Relaxed structures from a DFT study of Mg on Si's site at the Si core of the Frank partial of vacancy type in SiC (P63mc)

They can include metastable forms and reference structures, such as a clean host or a free molecule. Learned potentials proposed many of the starting structures, and made any amorphous part.

The defect in the perfect supercell (C384MgSi383, charge -1, net moment 1 μB), relaxed in r2SCAN:
768
Lattice="15.992 -20.1532 0 15.992 20.1532 0 0 0 12.3107" pbc="T T T"
Si 15.997 -20.137 0.021
Si 17.767 -17.631 0.005
C 17.769 -15.731 0.001
Si 15.991 -15.114 0
C 10.661 -13.227 0
C 15.992 -13.223 0
C 21.324 -13.224 -0.001
Si 14.215 -12.595 0
Si 19.546 -12.595 0
C 8.885 -10.703 0
C 14.215 -10.699 0
C 19.546 -10.7 0
Si 10.662 -10.077 0
Si 15.992 -10.077 0
Si 21.323 -10.078 0
C 10.663 -8.189 0
C 15.993 -8.188 0
C 21.323 -8.189 -0.001
Si 7.11 -7.56 -0.001
Si 12.439 -7.558 0
Si 17.769 -7.558 0
Si 23.1 -7.558 -0.001
C 7.117 -5.667 -0.001
C 12.441 -5.663 0
C 17.77 -5.663 0
Si 5.337 -5.041 0.004
Si 10.664 -5.04 0
Si 15.993 -5.04 0
Si 21.323 -5.04 -0.001
C 10.667 -3.152 0
C 15.993 -3.151 0
C 21.32 -3.151 -0.001
Si 3.567 -2.535 0.025
Si 8.888 -2.521 0.001
Si 14.216 -2.52 0
Si 19.545 -2.52 0
C 3.554 -0.627 0.009
C 8.887 -0.626 0.001
C 14.216 -0.626 0
C 19.545 -0.626 0
Si 5.323 -0.006 0.005
Si 10.661 -0.003 0.001
Si 15.992 -0.002 0
Si 21.322 -0.002 -0.001
C 5.334 1.889 0.002
C 10.663 1.887 0.001
C 15.992 1.886 0
C 21.322 1.887 -0.001
C 26.652 1.888 -0.001
Si 7.106 2.517 0.001
Si 12.438 2.517 0
Si 17.769 2.517 0
Si 23.1 2.518 -0.001
Si 28.433 2.518 0
C 7.109 4.414 0
C 12.439 4.412 0
C 17.769 4.411 -0.001
C 23.099 4.412 0
C 28.43 4.416 0
Si 5.332 5.039 0.001
Si 10.661 5.035 0
Si 15.992 5.036 -0.001
Si 21.323 5.036 0
Si 26.654 5.037 0
C 10.661 6.924 0
C 15.992 6.923 -0.001
C 21.323 6.923 -0.001
Si 8.884 7.556 0
Si 14.215 7.555 -0.001
Si 19.546 7.555 -0.001
Si 24.877 7.556 0
C 8.884 9.451 -0.001
Si 17.77 12.601 0
C 17.769 14.487 0.002
Si 15.106 -17.628 1.54
C 15.102 -15.73 1.54
Si 13.327 -15.114 1.539
Si 18.659 -15.114 1.54
C 13.326 -13.224 1.539
C 18.658 -13.223 1.539
Si 11.55 -12.595 1.539
Si 16.881 -12.595 1.539
C 11.55 -10.7 1.539
C 16.881 -10.699 1.539
C 22.211 -10.701 1.539
Si 7.997 -10.079 1.539
Si 13.327 -10.077 1.539
Si 18.658 -10.077 1.539
C 7.999 -8.192 1.539
C 13.328 -8.188 1.539
C 18.658 -8.188 1.539
C 23.988 -8.189 1.538
Si 9.774 -7.558 1.539
Si 15.104 -7.558 1.539
Si 20.434 -7.558 1.538
Si 25.765 -7.558 1.537
C 9.779 -5.665 1.54
C 15.105 -5.663 1.539
C 20.434 -5.663 1.538
C 25.763 -5.664 1.536
Si 8 -5.041 1.54
Si 13.328 -5.04 1.539
Si 18.658 -5.04 1.538
Si 23.988 -5.04 1.537
C 8.008 -3.153 1.54
C 13.33 -3.151 1.539
C 18.657 -3.151 1.538
C 23.984 -3.151 1.537
C 29.31 -3.15 1.533
Si 6.226 -2.525 1.542
Si 11.552 -2.521 1.54
Si 16.881 -2.52 1.539
Si 22.209 -2.52 1.538
Si 27.54 -2.519 1.533
C 6.223 -0.626 1.541
C 11.552 -0.626 1.54
C 16.881 -0.626 1.539
C 22.209 -0.625 1.538
C 27.538 -0.624 1.537
Si 2.646 0.015 1.546
Si 7.994 -0.004 1.54
Si 13.327 -0.002 1.539
Si 18.657 -0.002 1.538
Si 23.988 -0.002 1.538
Si 29.323 -0.004 1.533
C 2.683 1.917 1.542
C 7.998 1.887 1.54
C 13.328 1.886 1.539
C 18.657 1.886 1.538
C 23.987 1.887 1.538
C 29.318 1.89 1.539
Si 4.446 2.529 1.541
Si 9.772 2.517 1.539
Si 15.104 2.517 1.539
Si 20.434 2.518 1.538
Si 25.766 2.518 1.538
C 4.449 4.425 1.54
C 9.774 4.412 1.539
C 15.104 4.411 1.538
C 20.434 4.412 1.538
C 25.765 4.414 1.539
Si 7.996 5.036 1.539
Si 13.327 5.035 1.538
Si 18.658 5.036 1.538
Si 23.989 5.036 1.539
C 7.996 6.926 1.539
C 13.327 6.923 1.538
C 18.658 6.923 1.538
C 23.988 6.924 1.539
Si 6.219 7.557 1.539
Si 11.55 7.555 1.538
Si 16.881 7.555 1.538
Si 22.212 7.555 1.538
C 11.549 9.449 1.538
C 16.881 9.447 1.537
C 22.213 9.448 1.538
Si 7.996 10.075 1.538
Si 13.327 10.074 1.537
Si 18.659 10.075 1.537
C 13.325 11.96 1.536
C 18.662 11.958 1.537
Si 15.104 12.593 1.533
Si 20.445 12.585 1.539
C 15.101 14.482 1.533
C 20.459 14.457 1.54
Si 13.329 15.116 1.536
Si 18.686 15.123 1.538
Mg 16.896 17.648 1.518
C 2.84 -3.218 1.554
C 0.881 -0.441 1.551
Si 16 -20.125 3.064
C 15.979 -18.23 3.099
Si 17.767 -17.628 3.077
C 17.769 -15.73 3.08
Si 15.991 -15.113 3.081
C 10.661 -13.227 3.078
C 15.992 -13.222 3.079
C 21.324 -13.224 3.079
Si 14.215 -12.594 3.078
Si 19.546 -12.595 3.078
C 8.885 -10.703 3.078
C 14.215 -10.699 3.078
C 19.546 -10.699 3.078
Si 10.662 -10.077 3.078
Si 15.992 -10.077 3.078
Si 21.323 -10.078 3.078
C 10.663 -8.189 3.078
C 15.993 -8.188 3.078
C 21.323 -8.189 3.077
Si 7.11 -7.56 3.079
Si 12.439 -7.558 3.078
Si 17.769 -7.558 3.077
Si 23.1 -7.558 3.076
C 7.118 -5.668 3.081
C 12.442 -5.663 3.078
C 17.769 -5.663 3.077
C 23.098 -5.664 3.076
Si 5.339 -5.04 3.076
Si 10.664 -5.04 3.079
Si 15.993 -5.04 3.078
Si 21.322 -5.04 3.076
Si 26.653 -5.039 3.075
C 5.37 -3.152 3.099
C 10.668 -3.152 3.079
C 15.993 -3.151 3.078
C 21.32 -3.151 3.076
C 26.646 -3.15 3.075
Si 3.58 -2.534 3.063
Si 8.889 -2.521 3.08
Si 14.216 -2.52 3.078
Si 19.545 -2.52 3.077
Si 24.873 -2.52 3.075
C 3.559 -0.626 3.079
C 8.888 -0.626 3.079
C 14.216 -0.626 3.078
C 19.545 -0.626 3.077
C 24.874 -0.625 3.077
C 30.204 -0.618 3.079
Si 5.327 -0.004 3.079
Si 10.661 -0.003 3.079
Si 15.992 -0.002 3.078
Si 21.322 -0.002 3.077
Si 26.654 -0.001 3.075
C 5.335 1.89 3.079
C 10.663 1.887 3.078
C 15.992 1.886 3.077
C 21.322 1.887 3.077
C 26.652 1.889 3.077
Si 7.107 2.517 3.079
Si 12.438 2.517 3.078
Si 17.769 2.518 3.077
Si 23.1 2.518 3.077
Si 28.432 2.519 3.077
C 7.11 4.414 3.079
C 12.439 4.412 3.078
C 17.769 4.411 3.077
C 23.099 4.412 3.077
C 28.43 4.416 3.079
Si 5.332 5.04 3.079
Si 10.661 5.035 3.078
Si 15.992 5.035 3.077
Si 21.323 5.036 3.077
Si 26.654 5.037 3.078
C 10.661 6.924 3.077
C 15.992 6.923 3.077
C 21.323 6.923 3.078
Si 8.884 7.556 3.078
Si 14.215 7.555 3.077
Si 19.546 7.555 3.077
Si 24.877 7.556 3.078
C 14.215 9.448 3.076
C 19.547 9.448 3.077
C 8.884 9.451 3.077
Si 10.661 10.074 3.076
Si 15.994 10.073 3.075
Si 21.325 10.072 3.079
C 10.66 11.962 3.076
C 15.993 11.959 3.075
C 21.328 11.954 3.081
Si 12.439 12.594 3.075
Si 17.774 12.594 3.075
C 12.436 14.488 3.075
C 17.774 14.483 3.076
Si 15.991 15.081 3.08
Si 14.185 17.644 3.08
C 15.873 16.917 3.279
Si 15.1 -17.619 4.624
C 15.099 -15.725 4.624
Si 13.325 -15.111 4.619
Si 18.657 -15.114 4.617
C 13.325 -13.222 4.617
C 18.658 -13.224 4.618
Si 11.549 -12.595 4.617
Si 16.881 -12.594 4.617
C 11.55 -10.7 4.617
C 16.881 -10.699 4.617
C 22.211 -10.701 4.617
Si 7.997 -10.079 4.617
Si 13.327 -10.077 4.617
Si 18.658 -10.077 4.617
C 7.999 -8.191 4.618
C 13.328 -8.188 4.617
C 18.657 -8.188 4.616
C 23.987 -8.19 4.615
Si 9.775 -7.558 4.617
Si 15.104 -7.558 4.617
Si 20.434 -7.558 4.616
Si 25.765 -7.559 4.614
C 9.779 -5.665 4.619
C 15.105 -5.663 4.617
C 20.433 -5.663 4.615
C 25.762 -5.664 4.614
Si 8.001 -5.039 4.619
Si 13.329 -5.04 4.617
Si 18.657 -5.04 4.616
Si 23.987 -5.04 4.614
C 8.013 -3.151 4.625
C 13.33 -3.151 4.617
C 18.657 -3.151 4.615
C 23.983 -3.151 4.614
C 29.292 -3.153 4.629
C 2.675 -3.15 4.619
Si 6.236 -2.521 4.624
Si 11.553 -2.52 4.618
Si 16.881 -2.52 4.616
Si 22.209 -2.52 4.615
Si 27.526 -2.518 4.618
C 0.888 -0.617 4.618
C 6.225 -0.624 4.62
C 11.552 -0.625 4.618
C 16.881 -0.626 4.616
C 22.209 -0.625 4.616
C 27.537 -0.623 4.617
Si 2.669 -0.004 4.612
Si 7.997 -0.002 4.619
Si 13.327 -0.002 4.617
Si 18.657 -0.002 4.616
Si 23.987 -0.001 4.615
Si 29.32 0.002 4.615
C 2.665 1.89 4.617
C 7.999 1.888 4.618
C 13.328 1.886 4.617
C 18.657 1.886 4.616
C 23.987 1.887 4.616
C 29.315 1.893 4.62
Si 4.441 2.518 4.616
Si 9.773 2.517 4.617
Si 15.104 2.517 4.616
Si 20.434 2.518 4.616
Si 25.765 2.518 4.616
C 4.443 4.416 4.617
C 9.774 4.413 4.617
C 15.104 4.411 4.616
C 20.434 4.412 4.616
C 25.764 4.413 4.617
Si 7.996 5.036 4.617
Si 13.327 5.035 4.616
Si 18.658 5.036 4.616
Si 23.989 5.036 4.616
C 7.997 6.926 4.617
C 13.327 6.923 4.616
C 18.658 6.923 4.616
C 23.988 6.924 4.617
Si 6.219 7.557 4.617
Si 11.549 7.554 4.616
Si 16.881 7.555 4.615
Si 22.212 7.555 4.617
C 11.548 9.448 4.615
C 16.882 9.447 4.615
C 22.213 9.447 4.618
Si 7.996 10.075 4.616
Si 13.326 10.071 4.615
Si 18.659 10.074 4.616
C 13.323 11.956 4.615
C 18.66 11.96 4.616
Si 15.102 12.58 4.618
Si 20.436 12.595 4.615
C 15.093 14.465 4.63
C 20.438 14.488 4.616
Si 13.322 15.111 4.616
Si 18.658 15.117 4.613
Si 16.895 17.646 4.635
C 15.989 -18.26 6.159
Si 17.768 -17.635 6.156
C 17.768 -15.737 6.156
Si 15.991 -15.112 6.159
C 10.661 -13.227 6.156
C 15.993 -13.222 6.157
C 21.323 -13.227 6.156
Si 14.216 -12.594 6.156
Si 19.546 -12.596 6.156
C 8.886 -10.702 6.156
C 14.216 -10.699 6.156
C 19.546 -10.7 6.156
Si 10.662 -10.077 6.156
Si 15.993 -10.077 6.156
Si 21.323 -10.078 6.155
C 10.664 -8.189 6.156
C 15.993 -8.188 6.155
C 21.322 -8.189 6.155
Si 7.109 -7.558 6.156
Si 12.439 -7.558 6.156
Si 17.769 -7.558 6.155
Si 23.099 -7.559 6.154
C 7.111 -5.664 6.156
C 12.442 -5.663 6.156
C 17.77 -5.663 6.155
C 23.097 -5.664 6.153
Si 5.331 -5.038 6.155
Si 10.664 -5.039 6.157
Si 15.993 -5.039 6.155
Si 21.322 -5.04 6.154
Si 26.649 -5.041 6.154
C 5.338 -3.151 6.159
C 10.669 -3.151 6.159
C 15.994 -3.151 6.155
C 21.319 -3.151 6.153
C 26.641 -3.152 6.156
Si 3.559 -2.52 6.157
Si 8.892 -2.52 6.16
Si 14.217 -2.52 6.156
Si 19.544 -2.52 6.154
Si 24.869 -2.52 6.155
C 3.556 -0.624 6.158
C 8.889 -0.625 6.158
C 14.217 -0.625 6.156
C 19.545 -0.626 6.155
C 24.873 -0.625 6.155
C 30.206 -0.623 6.155
Si 0.002 0.002 6.155
Si 5.331 -0.003 6.157
Si 10.662 -0.002 6.157
Si 15.992 -0.002 6.155
Si 21.322 -0.002 6.154
Si 26.652 -0.001 6.155
C 5.331 1.888 6.157
C 10.663 1.887 6.156
C 15.993 1.886 6.155
C 21.322 1.887 6.154
C 26.65 1.889 6.156
Si 7.107 2.517 6.156
Si 12.438 2.517 6.156
Si 17.769 2.517 6.155
Si 23.099 2.518 6.155
Si 28.429 2.519 6.156
C 7.108 4.413 6.156
C 12.439 4.412 6.155
C 17.769 4.411 6.155
C 23.099 4.412 6.155
C 28.428 4.416 6.157
Si 5.33 5.036 6.156
Si 10.661 5.035 6.155
Si 15.992 5.035 6.155
Si 21.323 5.036 6.155
Si 26.653 5.037 6.156
C 10.661 6.924 6.155
C 15.992 6.922 6.154
C 21.323 6.923 6.155
Si 8.884 7.556 6.155
Si 14.215 7.554 6.155
Si 19.546 7.556 6.155
Si 24.877 7.557 6.156
C 14.216 9.447 6.154
C 19.547 9.449 6.155
C 8.884 9.45 6.155
Si 10.661 10.074 6.154
Si 15.994 10.07 6.155
Si 21.324 10.075 6.155
C 10.659 11.961 6.154
C 15.994 11.955 6.155
C 21.325 11.963 6.156
Si 12.437 12.592 6.154
Si 17.771 12.594 6.154
C 12.432 14.486 6.154
C 17.77 14.488 6.155
Si 15.992 15.11 6.155
C 15.988 16.999 6.17
Si 14.211 17.634 6.155
Si 15.104 -17.634 7.697
C 15.102 -15.736 7.696
Si 13.326 -15.115 7.695
Si 18.656 -15.117 7.696
C 13.327 -13.225 7.695
C 18.658 -13.226 7.695
Si 11.55 -12.596 7.694
Si 16.882 -12.593 7.695
C 11.551 -10.701 7.694
C 16.882 -10.698 7.695
C 22.211 -10.702 7.694
Si 7.996 -10.078 7.694
Si 13.327 -10.077 7.695
Si 18.658 -10.077 7.694
C 7.998 -8.19 7.695
C 13.328 -8.188 7.695
C 18.658 -8.188 7.694
C 23.986 -8.19 7.693
Si 9.774 -7.558 7.695
Si 15.104 -7.557 7.694
Si 20.434 -7.558 7.693
Si 25.763 -7.56 7.692
C 9.776 -5.663 7.695
C 15.106 -5.663 7.694
C 20.434 -5.663 7.693
C 25.759 -5.666 7.691
Si 7.997 -5.039 7.695
Si 13.329 -5.039 7.695
Si 18.658 -5.04 7.694
Si 23.985 -5.04 7.692
C 8.001 -3.151 7.696
C 13.332 -3.151 7.695
C 18.657 -3.151 7.694
C 23.978 -3.152 7.691
C 29.31 -3.153 7.689
C 2.669 -3.15 7.697
Si 6.22 -2.52 7.698
Si 11.555 -2.52 7.695
Si 16.881 -2.52 7.694
Si 22.206 -2.52 7.692
Si 27.536 -2.521 7.692
C 0.888 -0.622 7.696
C 6.222 -0.625 7.697
C 11.553 -0.625 7.695
C 16.881 -0.626 7.694
C 22.208 -0.625 7.693
C 27.539 -0.625 7.693
Si 2.666 -0.003 7.698
Si 7.996 -0.003 7.696
Si 13.328 -0.002 7.695
Si 18.657 -0.002 7.694
Si 23.986 -0.001 7.693
Si 29.32 -0.002 7.695
C 2.665 1.889 7.696
C 7.997 1.887 7.695
C 13.328 1.887 7.694
C 18.657 1.886 7.694
C 23.986 1.888 7.693
C 29.316 1.889 7.695
Si 4.441 2.517 7.696
Si 9.772 2.517 7.695
Si 15.104 2.517 7.694
Si 20.434 2.517 7.694
Si 25.764 2.519 7.694
C 4.442 4.414 7.695
C 9.773 4.412 7.694
C 15.104 4.411 7.694
C 20.434 4.411 7.694
C 25.763 4.414 7.694
Si 7.995 5.035 7.695
Si 13.327 5.035 7.694
Si 18.658 5.035 7.694
Si 23.988 5.037 7.694
C 7.996 6.925 7.694
C 13.327 6.923 7.693
C 18.658 6.922 7.694
C 23.988 6.925 7.694
Si 6.219 7.556 7.695
Si 11.55 7.555 7.694
Si 16.882 7.553 7.693
Si 22.211 7.556 7.694
C 11.549 9.449 7.693
C 16.883 9.445 7.692
C 22.212 9.45 7.694
Si 7.995 10.074 7.693
Si 13.327 10.072 7.693
Si 18.659 10.075 7.693
C 13.325 11.959 7.692
C 18.659 11.962 7.694
Si 15.104 12.591 7.692
Si 20.435 12.596 7.695
C 15.1 14.483 7.69
C 20.436 14.489 7.695
Si 13.324 15.111 7.691
Si 18.656 15.115 7.697
Si 16.884 17.636 7.698
C 15.989 -18.263 9.234
Si 17.768 -17.637 9.238
C 17.768 -15.738 9.235
Si 15.991 -15.113 9.233
C 10.661 -13.227 9.233
C 15.993 -13.222 9.233
C 21.323 -13.227 9.233
Si 14.216 -12.595 9.233
Si 19.546 -12.596 9.233
C 8.886 -10.702 9.233
C 14.216 -10.699 9.233
C 19.546 -10.7 9.233
Si 10.662 -10.077 9.233
Si 15.993 -10.077 9.233
Si 21.323 -10.078 9.233
C 10.664 -8.189 9.233
C 15.993 -8.188 9.233
C 21.322 -8.189 9.232
Si 7.108 -7.557 9.234
Si 12.439 -7.558 9.233
Si 17.769 -7.558 9.233
Si 23.099 -7.559 9.232
C 7.11 -5.664 9.234
C 12.442 -5.663 9.233
C 17.77 -5.663 9.233
C 23.097 -5.664 9.232
Si 5.33 -5.038 9.237
Si 10.664 -5.039 9.233
Si 15.993 -5.04 9.233
Si 21.322 -5.04 9.232
Si 26.649 -5.04 9.229
C 5.335 -3.151 9.235
C 10.668 -3.151 9.232
C 15.994 -3.151 9.233
C 21.32 -3.151 9.232
C 26.636 -3.152 9.224
Si 3.551 -2.521 9.245
Si 8.891 -2.52 9.233
Si 14.217 -2.52 9.233
Si 19.545 -2.52 9.233
Si 24.868 -2.52 9.228
C 3.554 -0.625 9.237
C 8.888 -0.625 9.234
C 14.217 -0.625 9.233
C 19.545 -0.626 9.233
C 24.872 -0.625 9.231
C 30.204 -0.625 9.232
Si 0.001 -0.004 9.243
Si 5.329 -0.004 9.237
Si 10.662 -0.002 9.234
Si 15.992 -0.002 9.233
Si 21.322 -0.002 9.232
Si 26.652 -0.001 9.232
C 5.331 1.888 9.235
C 10.663 1.887 9.233
C 15.993 1.886 9.233
C 21.322 1.887 9.233
C 26.65 1.888 9.232
Si 7.106 2.517 9.235
Si 12.438 2.517 9.233
Si 17.769 2.517 9.233
Si 23.099 2.518 9.233
Si 28.43 2.519 9.233
C 7.108 4.413 9.234
C 12.439 4.412 9.233
C 17.769 4.411 9.232
C 23.099 4.412 9.233
C 28.428 4.415 9.233
Si 5.329 5.035 9.235
Si 10.661 5.035 9.233
Si 15.992 5.035 9.233
Si 21.323 5.036 9.233
Si 26.653 5.037 9.233
C 10.661 6.923 9.232
C 15.992 6.922 9.232
C 21.323 6.924 9.232
Si 8.884 7.555 9.233
Si 14.215 7.554 9.232
Si 19.546 7.556 9.232
Si 24.877 7.557 9.233
C 8.884 9.45 9.232
C 14.215 9.447 9.231
C 19.547 9.449 9.232
Si 10.661 10.073 9.232
Si 15.994 10.071 9.23
Si 21.323 10.075 9.233
C 10.659 11.961 9.231
C 15.994 11.953 9.227
C 21.324 11.963 9.233
Si 12.437 12.592 9.23
Si 17.769 12.595 9.233
C 12.43 14.485 9.227
C 17.768 14.488 9.234
Si 15.988 15.111 9.232
C 15.987 16.999 9.21
Si 14.21 17.63 9.231
Si 15.101 -17.623 10.77
C 15.099 -15.727 10.768
Si 13.326 -15.113 10.771
Si 18.657 -15.115 10.774
C 13.325 -13.223 10.772
C 18.658 -13.224 10.772
Si 11.55 -12.595 10.772
Si 16.881 -12.595 10.772
C 11.55 -10.7 10.772
C 16.881 -10.699 10.772
C 22.211 -10.701 10.771
Si 7.997 -10.079 10.771
Si 13.327 -10.077 10.772
Si 18.658 -10.077 10.772
C 7.999 -8.191 10.771
C 13.328 -8.188 10.772
C 18.658 -8.188 10.772
C 23.987 -8.19 10.771
Si 9.774 -7.558 10.772
Si 15.104 -7.558 10.772
Si 20.434 -7.558 10.771
Si 25.765 -7.559 10.77
C 9.778 -5.664 10.771
C 15.105 -5.663 10.772
C 20.434 -5.663 10.771
C 25.762 -5.664 10.769
Si 8 -5.039 10.772
Si 13.328 -5.04 10.772
Si 18.658 -5.04 10.771
Si 23.987 -5.04 10.77
C 2.664 -3.151 10.78
C 8.009 -3.151 10.768
C 13.33 -3.151 10.772
C 18.657 -3.151 10.772
C 23.983 -3.151 10.77
C 29.281 -3.153 10.751
Si 6.23 -2.522 10.772
Si 11.553 -2.52 10.772
Si 16.881 -2.52 10.772
Si 22.209 -2.52 10.771
Si 27.527 -2.521 10.76
C 0.883 -0.626 10.778
C 6.222 -0.625 10.774
C 11.552 -0.625 10.773
C 16.881 -0.626 10.772
C 22.209 -0.625 10.771
C 27.536 -0.624 10.768
Si 2.661 -0.011 10.784
Si 7.995 -0.003 10.774
Si 13.327 -0.002 10.772
Si 18.657 -0.002 10.772
Si 23.987 -0.002 10.771
Si 29.321 -0.003 10.774
C 2.664 1.887 10.776
C 7.998 1.887 10.773
C 13.328 1.886 10.772
C 18.657 1.886 10.771
C 23.987 1.887 10.771
C 29.315 1.891 10.77
Si 4.439 2.515 10.776
Si 9.772 2.517 10.772
Si 15.104 2.517 10.772
Si 20.434 2.518 10.771
Si 25.765 2.518 10.772
C 4.442 4.415 10.774
C 9.774 4.412 10.772
C 15.104 4.411 10.771
C 20.434 4.412 10.771
C 25.764 4.413 10.772
Si 7.996 5.036 10.772
Si 13.327 5.035 10.771
Si 18.658 5.036 10.771
Si 23.989 5.036 10.772
C 7.996 6.925 10.772
C 13.326 6.923 10.771
C 18.658 6.923 10.771
C 23.988 6.924 10.771
Si 6.219 7.557 10.771
Si 11.549 7.554 10.771
Si 16.881 7.555 10.771
Si 22.212 7.555 10.771
C 11.548 9.447 10.771
C 16.881 9.447 10.77
C 22.213 9.447 10.77
Si 7.996 10.075 10.771
Si 13.325 10.071 10.77
Si 18.658 10.076 10.771
C 13.321 11.954 10.769
C 18.658 11.96 10.771
Si 15.099 12.583 10.762
Si 20.435 12.596 10.773
C 15.09 14.457 10.752
C 20.436 14.488 10.774
Si 13.325 15.113 10.763
Si 18.654 15.118 10.78
Si 16.861 17.622 10.778
C 15.889 16.933 12.166
C 15.981 -18.236 12.297
C 23.098 -5.664 12.309
Si 26.654 -5.039 12.308
C 5.362 -3.153 12.299
C 26.645 -3.151 12.307
Si 24.874 -2.52 12.309
C 24.873 -0.625 12.309
C 30.204 -0.625 12.307
Si 26.653 -0.002 12.309
C 14.215 9.447 12.309
C 19.547 9.448 12.309
Si 10.661 10.074 12.309
Si 15.993 10.074 12.309
Si 21.325 10.072 12.308
C 10.66 11.962 12.309
C 15.992 11.958 12.306
C 21.328 11.954 12.307
Si 12.439 12.594 12.308
C 12.436 14.488 12.307
Si 15.981 15.118 12.287
Si 14.212 17.622 12.283
